DFT results

A neutral Co interstitial in LaCoNi (P-6m2) (24-atom cell, from the pure elements) was studied in HSE (remark: doubtful: it includes the strain energy of another functional's geometry), where its formation energy equals -3.80 eV.

Within GGA-PBEsol, a neutral N-site vacancy (V_N) (next to 2 Ge and 2 Si) in HfGe3Si2N8 (#160) (28-atom cell, from the pure elements) is found to have a formation energy of 3.27 eV.

A neutral Ti-site vacancy (V_Ti) in Ti2Ni9Zn (#123) (48-atom cell, from the pure elements) was studied in PET-OMat-S (machine-learned potential), where its formation energy equals 4.05 eV.

Within vdW-DF3-opt2, a neutral Ge-site vacancy (V_Ge) (site 2 of 2) in Si3CGe2 (#20) (24-atom cell, from the pure elements) (remark: doubtful: it includes the strain energy of another functional's geometry) is found to have a formation energy of 2.03 eV.

Within GGA-PBEsol, a neutral Ga-on-Zr antisite in ZrNi4Ga (F-43m) (24-atom cell, from the pure elements) is found to have a formation energy of 1.69 eV.

A neutral P-site vacancy (V_P) (next to 2 La and 4 Y) in LaYP2 (#123) (32-atom cell, from the pure elements) was studied in GGA-PBEsol, where its formation energy equals 2.96 eV.

Within GGA-PBEsol, a neutral Zr vacancy in ScZrCoSi2 (C2/m) (30-atom cell, from the pure elements) is found to have a formation energy of 4.25 eV.

Within PET-MAD-S 1.6 (machine-learned potential), a neutral W-site vacancy (V_W) in NbW2Mo8 (#12) (33-atom cell, from the pure elements) is found to have a formation energy of 3.15 eV.